First-principles data

We ran r2SCAN+rVV10 on a gain peak (mostly the O-C stretch of CH3 bonded to O) in the infrared difference spectrum (after less before, reacting groups only, field normal to the surface, 20 cm-1 line width) of the step O-H* + SiMe3(OMe) → O-SiMe2(OMe)* + CH4 on amorphous SiO2 surface with 4.1 OH groups per nm² (1.5 nm² supercell) (remark: such values missed their lab check in r2SCAN+rVV10; one small patch, and a learned potential made the glass; the product may have lower forms) and found that its harmonic normal-mode frequency is 1057 cm^-1.